First-principles data

1. Ca3Mo2O7 in Cmc2_1: HSE06 theoretical band gap 1.6 eV
2. Na2Ti3O7 in P2_1/m: HSE06 theoretical band gap 4.9 eV [measured: optical gap 3.7 eV (pristine, undoped, UV-vis diffuse reflectance)]
3. Mg8Be7SnTe16 in I-4: HSEsol theoretical band gap 1.1 eV
4. RbBa2Sb5 in Cmc2_1: HSE06 theoretical band gap 0.7 eV